Simulation summary

rev-vdW-DF2 gives Sn2SbAuTe5 (space group P3m1, no. 156) a theoretical band gap of 0.00 eV. DFT-r2SCAN gives ordered W0.5Mo0.5Si2 (space group P2, no. 3) (ε_[100] = +3%, uniaxial) (remark: doubtful: so small a gap may close between the k-points) a theoretical band gap of 0.03 eV.